First-principles data

With HSEsol, we obtain for Re substituting for Mo (site 2 of 4) in a sheet of TiMo4S8Se2 (1 in 8) a calculated widest gap near the Fermi level of 0.355 eV and a calculated gap between filled and empty levels of 0.000 eV.